Computed values

Calculations on rhombohedral Cl₃FeI₃La in R3 with r2SCAN+rVV10 yield a magnetic moment per atom of 0.00 μB per atom.
With DFT (r2SCAN), we obtain for hexagonal Al₃RuSc₂ in P6₃/mmc (remark: the magnetic order is undecided) a largest site-resolved magnetic moment of 0.12 Bohr magnetons, a magnetization of 0.05 T, a magnitude of the spin polarisation P at the Fermi energy of 20 % and an energy gain of the FM state over the most stable alternative spin configuration of 1 meV per magnetic atom.
With DFT (PBE), we obtain for orthorhombic C₂CrMn₂ in Pnma (spin polarization neglected) a theoretical density of 7.32 g/cm³, an atomisation energy per atom of 5.58 eV/atom and an electronic density of states at the Fermi level N(EF) of 0.794 per eV per atom.
With DFT (PBE), we obtain for hexagonal Br₂HLa in P6₃/mmc a mean atomic volume of 29.3 Å³ per atom.
With DFT (r2SCAN), we obtain for tetragonal Co₂Ge₃S₈ in I-4 a mean atomic volume of 21.2 Å³ per atom.
Experimentally, YbBr3 (R-3) has a formation enthalpy of -775 kJ/mol, or -2.01 eV/atom (298 K). Calculations on rhombohedral ytterbium(III) bromide (YbBr₃) in R-3 with r2SCAN+rVV10 yield a formation enthalpy of -1.87 eV/atom.
With r2SCAN+D3, we obtain for orthorhombic BaClSb in Pnma a formation enthalpy of -1.97 eV/atom.
Calculations on trigonal DyLi₃S₃ in P-31m (compare: mixture) with RPBE against the same mixture relaxed again yield a ΔE_RPBE vs. competing-phase mixture of 27 meV atom⁻¹.